Ca2In2S5 (P-3m1), +1.6% biaxial strain parallel to (0001) by r2SCAN+D3(BJ) → energy relative to the unstrained cell 3.822 meV/atom, mean in-plane stress, positive in tension 1.503 GPa
Sr2TlInBr5Cl (P1) by DFT (r2SCAN) → static dielectric constant 11.7
RuW3CN3 (P-6m2), lattice parameters set to NbW3CN3 values by hybrid DFT (HSE06) → density of states within about 0.2 eV of the Fermi level 0.462 states/eV per atom
CuIn4Sb4S (R3m), on the lattice of CdIn4Sb4S by BLYP → density of states within about 0.2 eV of the Fermi level 0.557 states/eV per atom